Calculated properties

Formula & Case & Theory & Remark & Average O-Mg back-bond ICOHP before surface modification (bonds that stay intact, surface O that receives 1 added H) [eV] & Mean ICOHP per intact O–Mg back bond in the modified surface, surface O carrying 1 added H [eV] \\
\hline
HBr-covered MgO(100) (5.7 HBr/nm², initially bare) & 1.41 nm² supercell & r²SCAN+rVV10 & a rebuilt layer, which a real surface needn't reach; from a provisional projection & -1.45 & -1.18 \\